Computed values

Q: What does PBEsol give for CsRbBr2Cl4 in R-3m, No. 166 (superlattice, 2/2 stacking)?
A: The formation enthalpy is -1.19 eV atom⁻¹.

Q: What does PBEsol give for HfSnTe4 in P3m1 (2 + 2 superlattice)?
A: The formation enthalpy is -0.44 eV atom⁻¹.

Task: estimate the PBEsol result for MoWIr2Co4 in Amm2, No. 38 (superlattice, 1/1 stacking).
Answer: formation enthalpy -0.18 eV atom⁻¹

Q: What does MS-B86bl give for MgHfZr in P2/m, No. 10 (superlattice, 1/1 stacking) (remark: doubtful: it includes the strain energy of another functional's geometry)?
A: The formation enthalpy is 0.04 eV atom⁻¹.